[r2SCAN] Ag8SbP2 [C2/m]: mean nearest-neighbour (NN) distance of phosphorus for a coordination number of 8 = 2.623 Å
[HSE06] Ba4Mg4As3PO2 [Amm2, orthorhombic]: mean nearest-neighbour (NN) distance of phosphorus for a coordination number of 8 = 3.040 Å